compound  space group  system  method  remark  result
ZnInGaO4  R3m  Cr on Zn's site, ordered model, charge +2, 2 unpaired electrons, no free-carrier scattering, 1e20 defects/cm³, averaged over directions  r2SCAN + T-matrix and Boltzmann transport  this method missed its lab check on dopants that give free carriers; the defect's scattering is probably a little low; leaves out scattering by the defect's spin or reorientation; the real, disordered material conducts heat much less well  κ<sub>lat</sub> at 300 K with the defect modeled as a pure force-constant perturbation 21.1 W m-1 K-1
Rh  Fm-3m  under a constant hydrostatic pressure of 8 GPa, in tension along [111], other stresses relaxed, stress and strain counted from the hydrostatic state  GGA-PBEsol  not checked against measurements; in r2SCAN an instability sets in before the peak  tensile σ<sub>ideal</sub> (first true-stress peak) 50.1 GPa; critical engineering strain ε<sub>c</sub> at peak tensile stress 22.5 %